Computed values

Calculations on Y3ThC4Cl4 (Cm, no. 8) with r2SCAN+rVV10 yield a plasma frequency averaged over directions in the layer plane of 4.37 eV.
Calculations on LuCCl (C2/m, no. 12) with r2SCAN+rVV10 yield a plasma frequency averaged over directions in the layer plane of 5.03 eV.
Calculations on ErCCl (C2/m, no. 12) with r2SCAN+rVV10 yield a plasma frequency averaged over directions in the layer plane of 5.00 eV.